Mo4SbTe7 (C2/m) by HSE06 -> calculated band gap 0.00 eV